Calculated properties

compound & space group & method & plasma frequency ω_p [eV] & rms band velocity at the Fermi level [×10⁵ m/s] & bulk resistivity × electron mean free path [×10⁻¹⁶ Ω m²] & min. plasma freq. [eV] & maximum plasma energy ħω_p [eV] & product of resistivity and electron mean free path along the most favourable axis [×10⁻¹⁶ Ω m²] \\
\hline
Y₃Pt₂CuIn₃ & P6̄2m, #189 & r2SCAN & 3.98 & 4.59 & 16.9 & 3.02 & 5.42 & 10.4 \\
CaRh₂B₂ & I4/mmm, #139 & r2SCAN & 1.94 & 5.28 & 72.6 & 1.61 & 2.08 & 65.7 \\